Calculated properties

formula & symmetry & theory & remark & bulk modulus [GPa] \\
\hline
Y$_4$Mn$_3$Re$_3$Ni$_2$Si$_8$ & I$\bar{4}$2m & SevenNet-l3i5 (machine-learned potential) & - & 137 \\
BaSrPt$_2$Ga$_2$ & P$\bar{3}$m1 & GGA-PBEsol & - & 66 \\
Hf$_2$CoSi$_2$ & C2/m & GGA-PBEsol & - & 180 \\
BaGa$_4$O$_7$ & Pmn2$_1$ & MACE-MPA-0 (machine-learned potential) & - & 26 \\
LaAu$_2$In & P6$_3$/mmc & MACE-MPA-0 (machine-learned potential) & - & 73 \\
Co$_2$SnGe & P2$_1$/c & PET-OMat-S (machine-learned potential) & - & 128 \\
FeCo$_4$Ge & C2/m & SevenNet-l3i5 (machine-learned potential) & - & 194 \\
Mg$_3$Sc$_4$Hf & P4/mmm & PET-MAD-S 1.6 (machine-learned potential) & - & 52 \\
Ta$_2$Ni$_3$PdAu$_2$ & C222 & r²SCAN & - & 225 \\
Ta$_2$Ru$_3$IrAl$_2$ & P4mm & PET-OMAD-S (machine-learned potential) & - & 233 \\
W$_4$S$_6$TeSe & Pm & rev-vdW-DF2 & - & 54 \\
HfTi3S8 & R-3m & GGA-PBEsol & - & 51 \\
MnFeNi$_2$ & R3m & GGA-PBEsol & doubtful & 210 \\
Li$_4$Ba$_2$SrCaP$_4$ & C2/m & r²SCAN & - & 45 \\
WMoS2Se2 & C2/m & rVV10 & - & 52 \\
MnW$_3$B$_8$ & Pm & SevenNet-l3i5 (machine-learned potential) & - & 311 \\